Calculated properties

When the Mo-O pair (Mo on Cu's site and interstitial O) in Cu in Fm-3m (108-site supercell) is calculated with RPBE on rescaled r²SCAN geometries (remark: not checked against measurements), the binding energy (of the most stable configuration found, positive if they attract) is 0.728 eV.